Within scalar-relativistic MP2, an isolated system of one neutral zinc atom and one neutral technetium atom (lowest-energy state found, with respect to the isolated atoms) (remark: not checked against measurements) is found to have an interaction energy (2.2 Å apart) of 0.422 eV and an interaction energy (2.4 Å apart) of -0.031 eV.
Within transition-state theory on optB88-vdW//r²SCAN+rVV10, the reaction SiMe2Cl2 → C2H5Cl2Si* + H* (by C-H scission; SiMe2Cl2 = dichlorodimethylsilane) on Ru(0001) (clean surface) (supercell area 1.01 nm², p_gas = 10 Pa) (remark: r2SCAN+rVV10 missed its lab check on sticking probabilities) is found to have a Arrhenius activation energy of the reaction from the adsorbed state (250 °C) of 0.51 eV, a log10 of the rate constant of the reaction from the adsorbed state in s⁻¹ (250 °C) of 7.1, a log10 of the reverse rate constant in s⁻¹ (250 °C) of 3.9 and a log10 of the reaction probability per collision (250 °C) of -3.1.
the aqueous equilibrium [Y(OH)3(H2O)4] ⇌ [Y(OH)4(H2O)2]⁻ + H2O + H⁺ was studied in ωB97M-V/SMD//B3LYP-D4 with no outer waters and a literature proton hydration energy (remark: this method missed its lab check; the method's mean absolute error on like measurements is 4.1 log units), where its pKa at 25 °C equals 11.5 and its standard Gibbs energy of reaction at 25 °C equals 65.5 kJ/mol.
Y on Zr's site in monoclinic ZrO2 in P21/c (charge -1, atom: O with 2 Zr at 2.00 to 2.10 Å and 1 Y at 2.18 Å, 2.2 Å from the defect) was studied in r²SCAN ΔSCF (remark: such values missed their lab check), where its core-level O 1s binding-energy shift (relative to the same site in the perfect crystal) equals -0.47 eV, its core-level O 1s binding-energy shift (relative to the mean over O's sites in the perfect crystal) equals -0.69 eV, its initial-state part of the O 1s shift (relative to the same site in the perfect crystal) equals -0.54 eV and its final-state (screening) part of the O 1s shift (relative to the same site in the perfect crystal) equals 0.07 eV.
an antiparallel bilayer of HfSe2 midway between AbC AcB and AbC BaC stacking (at -4% biaxial strain, sites lettered from the bottom, anions in capitals) was studied in LDA (remark: not checked against measurements; rough, as the gap is nearly or fully closed), where its energy relative to AbC AcB stacking equals 11.74 meV per unit cell and its interlayer spacing between the facing atomic planes equals 3.023 Å.
CH2C(N)CHO* + O* → CH2C(N)CO* + OH* on Cu(111) was studied in r²SCAN+rVV10//rev-vdW-DF2 (remark: the same calculation in rev-vdW-DF2 missed its lab check), where its activation barrier from the separately adsorbed reactants equals 1.40 eV.
Within r²SCAN + defect scattering theory, ScAl3 in Pm-3m (remark: not checked against measurements) is found to have a residual resistivity per at.% of excess Al (dilute limit, with Sc vacancy as the compensating defect) of 17.6 μΩ cm.
An ordered monolayer of the phosphonic acid C8H19O3P (R-PO(OH)2 → RPO3* + H2, R = octyl) on adsorbate-free Au(111) surface (molecular coverage 3.92 nm⁻², 2 per periodic cell) was studied in rev-vdW-DF2 (remark: not checked against measurements; without the herringbone reconstruction), where its reaction energy per molecule (from the uncoated surface and the gas, negative if favourable) equals 0.63 eV, its reaction energy per area (from the uncoated surface and the gas, negative if favourable) equals 2.5 eV/nm² and its work function of the uncoated surface equals 5.49 eV.